Simulation summary

crystal  space group  case  theory  energy relative to the unstrained cell [meV/atom]  mean in-plane stress, positive in tension [GPa]
Sc₂NiAs  No. 38  -3% biaxial strain parallel to (001)  PET-OMat-S (machine-learned potential)  21.28  -6.533